{"compound": "AgCuHgI₄", "space_group": "P222", "system": "under biaxial strain of -1% in the (001) plane", "method": "PET-MAD-S 1.6 (machine-learned potential)", "cell volume per atom [Å^3/atom]": 35.7}